PET-OMat-S (machine-learned potential) predicts that BeCN₂ in I4̄m2 (+2% uniaxial strain along [001]) has an energy relative to the unstrained structure of 4.459 meV/atom and a uniaxial stress (+ tensile, − compressive) of 7.734 GPa.